{"formula": "In2GeS", "sg": "R-3m", "xc": "r2SCAN-L", "volume [Å3/atom]": 22.8}
{"formula": "Ca4ZnO5", "sg": "I4", "xc": "HISS", "incompressibility [GPa]": 121}
{"formula": "VCu3 intermetallic", "sg": "Pm-3m", "xc": "AM05+SOC", "net spin moment [Bohr magnetons per atom]": 0.75}
{"formula": "GaAl5N3P3", "sg": "P3m1", "xc": "HSE06", "remark": "doubtful: it includes the strain energy of another functional's geometry", "ΔE_f [eV per atom]": -0.75}